DFT results

1. orthorhombic Ga2 In1 N3 (space group Cmc2₁): DFT (r2SCAN) electrons per atom (filled shells, Ga 4p) 1.0, band centre from the valence band top (filled shells, Ga 4p) -3.42 eV, electrons per atom (filled shells, N 2p) 4.2, band centre from the valence band top (filled shells, N 2p) -2.60 eV
2. monoclinic Hf1 O1 Zr1 (space group P2₁/c): DFT (r2SCAN) electrons per atom (filled shells, Hf 5d) 2.8, band centre from the Fermi level (filled shells, Hf 5d) -2.19 eV, electrons per atom (filled shells, Zr 4d) 2.9, band centre from the Fermi level (filled shells, Zr 4d) -2.02 eV, electrons per atom (filled shells, O 2p) 4.8, band centre from the Fermi level (filled shells, O 2p) -7.18 eV
3. triclinic C₁₆H₁₂CdN₁₀O₆ (space group P1̄): r²SCAN+rVV10 electrons per atom (filled shells, N 2p) 3.1, band centre from the valence band top (filled shells, N 2p) -4.31 eV, electrons per atom (filled shells, H 1s) 0.7, band centre from the valence band top (filled shells, H 1s) -5.34 eV
4. cubic Al1 Ir1 Rh1 Zr1 (space group F4̄3m): DFT (r2SCAN) electrons per atom (filled shells, Zr 4d) 2.9, band centre from the Fermi level (filled shells, Zr 4d) -3.81 eV, electrons per atom (filled shells, Rh 4d) 8.4, band centre from the Fermi level (filled shells, Rh 4d) -3.29 eV, electrons per atom (filled shells, Ir 5d) 8.0, band centre from the Fermi level (filled shells, Ir 5d) -3.61 eV
5. C10H8N2O3S (space group P-1): r²SCAN+rVV10 electrons per atom (filled shells, C 2p) 2.8, band centre from the valence band top (filled shells, C 2p) -4.98 eV, electrons per atom (filled shells, H 1s) 0.7, band centre from the valence band top (filled shells, H 1s) -6.05 eV, electrons per atom (filled shells, O 2p) 4.9, band centre from the valence band top (filled shells, O 2p) -2.43 eV
6. monoclinic As4 Hf1 Ni4 Ti1 Zr1 (space group Pm): DFT (r2SCAN) electrons per atom (filled shells, Ni 3d) 8.9, band centre from the Fermi level (filled shells, Ni 3d) -2.32 eV, electrons per atom (filled shells, As 4s) 1.5, band centre from the Fermi level (filled shells, As 4s) -12.31 eV, electrons per atom (filled shells, As 4p) 3.8, band centre from the Fermi level (filled shells, As 4p) -4.52 eV
7. cubic Ge13 Ru4 Tm3 (space group Pm3̄n): DFT (r2SCAN) electrons per atom (filled shells, Tm 5d) 2.1, band centre from the Fermi level (filled shells, Tm 5d) -3.19 eV, electrons per atom (filled shells, Ru 4d) 7.5, band centre from the Fermi level (filled shells, Ru 4d) -2.67 eV, electrons per atom (filled shells, Ge 4s) 1.4, band centre from the Fermi level (filled shells, Ge 4s) -8.41 eV
8. tetragonal Ca4 Pd3 Sb8 (space group P4̄m2): r²SCAN+rVV10 electrons per atom (filled shells, Pd 4d) 9.4, band centre from the Fermi level (filled shells, Pd 4d) -3.55 eV, electrons per atom (filled shells, Sb 5s) 1.8, band centre from the Fermi level (filled shells, Sb 5s) -9.18 eV, electrons per atom (filled shells, Sb 5p) 3.7, band centre from the Fermi level (filled shells, Sb 5p) -2.57 eV